* NiAs-type BaO (P63/mmc), biaxially strained by -1.6% in the (11-20) plane: r2SCAN meta-GGA median of the optical transition energies 8.126 eV, strain energy 4.769 meV per atom, mean biaxial stress (tension positive) -2.122 GPa
* ZrSnSi2O8 (I-4): DFT (PBEsol) absorption edge at α = 10 μm⁻¹ 3.811 eV, reflectance R at λ = 589 nm 14.34 %, index of refraction n for 589 nm light 2.219, 589 nm extinction coefficient 0.000, index of refraction n for 193 nm light 2.497, 193 nm extinction coefficient 0.560
* Ag2TiS3 (Cmc21): PET-OMat-S (machine-learned potential) B_0 50 GPa
* ScOCl (C2/m): rVV10 m_e* 3.40 m_e
* CoFe3Ni4 (P4/mmm), +1.5% shear strain between [100] and [001]: AM05 density of electronic states g(E) within roughly 0.2 eV on either side of the Fermi level 0.771 states/eV per atom, spin polarization P close to the Fermi level -45.66 %, largest local magnetic moment (spin contribution) 2.479 μ_B
* ordered Ga0.8Al0.2As0.4Sb0.6 (Imm2), biaxially strained by -1% in the (100) plane: HSE06 hybrid DFT calculated direct gap E_g,dir 0.951 eV, strain energy 2.424 meV per atom, mean biaxial stress (tension positive) -1.363 GPa
* Ba3Mg2Cu2As4 (P-3m1): r2SCAN meta-GGA formation energy from the elements -1.02 eV per atom
* PbTi3O7 (P21/m), -1% strain applied along the [100] axis: HSEsol calculated bandgap energy 3.21 eV
* ordered TaSe0.25S2.75 (Pm): r2SCAN+D3(BJ) average volume per atom 18.9 A^3/atom
* MnCo7 (P-6m2): DFT (PBEsol) (remark: doubtful) formation energy from the elements 0.02 eV per atom
* ordered Zn0.4Cd0.6Se0.2Te0.8 (Cm): HSE06 hybrid DFT calculated direct gap E_g,dir 1.640 eV
* Cu3AuS2 (R32), +1.5% strain applied along the [0001] axis: r2SCAN meta-GGA m_e* 0.61 m_e